Computed values

- monoclinic Mo₂S₂SeTe (Cm), nanosheet, 1L: DFT-r2SCAN calculated direct band gap 1.558 eV
- tetragonal MgTl₂SiTe₄ (I4̄2m), (100) slab, 8.3 Å slab: DFT-HSE06 calculated direct band gap 1.580 eV